compound; symmetry; system; theory; Na–Se nearest-neighbour bond length for charge 0 [Å]; sodium displacement from the lattice site in the 0 charge state [Å]; Na–Se nearest-neighbour bond length for charge -2 [Å]; sodium displacement from the lattice site in the -2 charge state [Å]
As2Se3; C2/m, no. 12; Na_As defect, on the 4i site with 3 Se neighbours at a mean 2.47 Å; r2SCAN+rVV10; 2.93; 0.64; 2.88; 0.63